First-principles data

When trigonal BaTaVO₆ [P3, No. 143] is calculated with r²SCAN (remark: signs depend on the cell's orientation), the electro-optic coefficient r51 is 4.24 pm/V, the electro-optic coefficient r22 is 2.99 pm/V, the electro-optic coefficient r11 is -2.98 pm/V, the electro-optic coefficient r13 is 1.89 pm/V, the electro-optic coefficient r33 is 0.67 pm/V and the electro-optic coefficient r41 is -0.03 pm/V.

We ran r²SCAN and r²SCAN+rVV10 on rhombohedral SrLaPSe [R3m, No. 160] (remark: signs depend on the cell's orientation) and found that its electro-optic coefficient r51 is -1.34 pm/V, its electro-optic coefficient r33 is -1.33 pm/V, its electro-optic coefficient r13 is -1.26 pm/V and its electro-optic coefficient r22 is -0.37 pm/V.

When triclinic ordered CuIn₀.₅Al₀.₅Se₁.₅S₀.₅ [P1, No. 1] is calculated with r²SCAN (remark: signs depend on the cell's orientation), the electro-optic coefficient r13 is -0.95 pm/V, the electro-optic coefficient r53 is -0.81 pm/V, the electro-optic coefficient r11 is -0.72 pm/V, the electro-optic coefficient r31 is -0.62 pm/V, the electro-optic coefficient r43 is 0.34 pm/V and the electro-optic coefficient r22 is 0.29 pm/V.

We ran r²SCAN and r²SCAN+rVV10 on tetragonal MgGa₂Te₄ [I4̄2m, No. 121] (remark: signs depend on the cell's orientation) and found that its electro-optic coefficient r63 is 3.81 pm/V and its electro-optic coefficient r41 is 3.37 pm/V.

We ran r²SCAN on monoclinic Ag₄CdGe₂S₇ [Cc, No. 9] (remark: signs depend on the cell's orientation) and found that its electro-optic coefficient r13 is -3.23 pm/V, its electro-optic coefficient r21 is 3.21 pm/V, its electro-optic coefficient r51 is -3.01 pm/V, its electro-optic coefficient r33 is 2.83 pm/V, its electro-optic coefficient r62 is 2.27 pm/V and its electro-optic coefficient r11 is -1.85 pm/V.

When monoclinic Ca₂Nb₂O₇ [P2₁, No. 4] is calculated with r²SCAN (remark: signs depend on the cell's orientation), the electro-optic coefficient r63 is -0.24 pm/V and the electro-optic coefficient r52 is -0.09 pm/V.

We ran r²SCAN on hexagonal Ga₂S₃ (remark: signs depend on the cell's orientation) and found that its electro-optic coefficient r33 is 4.16 pm/V, its electro-optic coefficient r13 is -1.98 pm/V, its electro-optic coefficient r51 is -1.26 pm/V and its electro-optic coefficient r41 is 0.19 pm/V.

When orthorhombic Ba₂MgSbAs [Cmc2₁, No. 36] is calculated with r²SCAN and r²SCAN+rVV10 (remark: signs depend on the cell's orientation), the electro-optic coefficient r23 is 3.15 pm/V, the electro-optic coefficient r42 is 2.39 pm/V, the electro-optic coefficient r33 is -2.32 pm/V, the electro-optic coefficient r13 is 0.96 pm/V and the electro-optic coefficient r51 is 0.05 pm/V.